Calculations on the TiMgO3 (100) surface (P-1, no. 2) (10.0 Å thick film) with mTASK yield an ionization potential of 5.47 eV.
With HSEsol, we obtain for the Sn2InAg3 (010) surface (Cmcm, no. 63) (12.8 Å thick film) (remark: doubtful) an electronic DOS in a window of about ±0.2 eV centered on the Fermi energy of 0.279 states/eV per atom.
Calculations on the Pt4CaGe2 (001) surface (P4_2/mnm, no. 136) (9.8 Å thick film) with DFT (PBEsol) yield an electron work function of 4.53 eV.
With LDA (VWN), we obtain for the CuWTi2 (110) surface (P4/mmm, no. 123) (8.9 Å thick film) an electronic DOS in a window of about ±0.2 eV centered on the Fermi energy of 1.088 states/eV per atom.
With HSE06 hybrid DFT, we obtain for the (001) surface of FeCr2S4 (C2/m) (15.3 Å film) (remark: doubtful: the result may have an error that comes from the set-up or the analysis) an electron work function of 5.60 eV.
With r2SCAN meta-GGA, we obtain for the (100) surface of FeGe2 (I4/mcm) (11.6 Å film) a mean nearest-neighbor separation of 2.466 angstrom, a separation of the film's two opposite outermost atomic planes of 10.78 angstrom and a shortest interatomic distance of 2.409 angstrom.
With r2SCAN+D3(BJ), we obtain for the neutral P(Se) defect in ZrScPSe (R3m, no. 160) (calculated in a cell of 52 atoms) an electronic DOS in a window of about ±0.4 eV centered on the Fermi energy of 0.315 states/eV per atom.
With DFT (PBEsol), we obtain for the NiPdIr2 (11-20) surface (R-3m, no. 166) (4.0 Å thick film) a surface energy γ of 2.80 J m-2.
With DFT (PBEsol), we obtain for a neutral Ge vacancy in W2GeSi3 (P21/m) (24-atom cell) an electronic DOS in a window of about ±0.4 eV centered on the Fermi energy of 0.352 states/eV per atom.
With DFT (PBEsol), we obtain for the neutral B(i) defect in CuPd2Mg (P4/mmm, no. 123) (relative to the pure elements, supercell of 32 atoms) an energy of formation of -0.22 eV.
With SevenNet-0 (machine-learned potential), we obtain for Ti6Fe4AlIn (I4/mmm) an E_form of -0.41 eV atom⁻¹.
Calculations on a film, in (100) orientation, of RhLaSb2 (around 13 Å in thickness, indices relative to the ordered structure's axes, outermost La exchanged for Ce) with DFT (PBEsol) yield a mean nearest-neighbor separation of 2.823 angstrom, a z_max − z_min of the atomic positions of 11.28 angstrom and a separation between a replacement atom and the closest atom in the rest of the thin film of 3.002 angstrom.
With PET-OMat-S (machine-learned potential), we obtain for the Se(Cl) defect (site 1 of 2) in MnPbNa2Cl6 (R3, no. 146) (1/24 substitution) a substitution energy of 2.37 eV.
Calculations on the ordered BeHg0.5Zn0.5S2 (010) surface (Cm, no. 8) (3.7 Å thick film) with HSE06 hybrid DFT yield an ionization potential of 7.13 eV.
Calculations on RePtFe2 (C2/m) with HSE06 hybrid DFT (remark: not the ground state) yield a net magnetic moment μ of 1.41 μ_B/atom.
Calculations on a film, in (100) orientation, of Cu5Pd7 (~7 Å thick ({10-10} of the parent hexagonal lattice), outermost Cu replaced by Ni) with HSE06 hybrid DFT yield a calculated E_g of 0.00 eV.
Calculations on Ga3La (P6_3/mmc, no. 194) with r2SCAN meta-GGA yield an electronic DOS in a window of about ±0.4 eV centered on the Fermi energy of 0.287 states/eV per atom.
Calculations on Sn substituting for Cr in Na2ScCrO4 (P2/m) (1 in 4) with PBEsol+DMFT yield a maximum dynamically screened moment of a d shell in the paramagnetic state of 2.929 μ_B and a maximum instantaneous local moment of a d shell of 3.060 μ_B.
Calculations on the Cd(As) defect in Sb2AsS2 (C2/m, no. 12) (1/6 substitution) with r2SCAN+D3(BJ) yield a lattice parameter a of 11.06 angstrom, a unit-cell edge length b of 3.940 angstrom, a unit-cell edge length c of 12.31 angstrom, an average distance from the dopant site to its 3 nearest neighbors of 2.825 angstrom and a relative change in mean atomic volume of 0.290 %.
With HSE06 hybrid DFT, we obtain for Ru substituting for Cu in Cu2HgSiS4 (Pmn21) (1 in 8) a calculated largest gap near E_F of 1.169 eV, a calculated energy gap between occupied and unoccupied states of 1.169 eV, a M_tot per cell of 3 μ_B and a largest local spin magnetic moment μ_spin of 2.061 μ_B.
With HISS+SOC, we obtain for the CdAg2SiSeTe3 (010) surface (Cm, no. 8) (17.5 Å thick film) a calculated E_g of 1.61 eV.
Calculations on the Se(I) defect in a sheet of TlCaTeI (1/9 substitution) with DFT-LDA yield a M_tot per cell of 1 μ_B and a largest local spin magnetic moment μ_spin of 0.571 μ_B.
With HSE12s, we obtain for a 2D sheet of MgSb2F8 an ionization potential of 7.84 eV.
With r2SCAN meta-GGA, we obtain for Ba2IrGaN (P4/mmm) (remark: doubtful: the cell's symmetry or starting geometry may have kept it from a lower structure) an electronic DOS in a window of about ±0.4 eV centered on the Fermi energy of 0.575 states/eV per atom.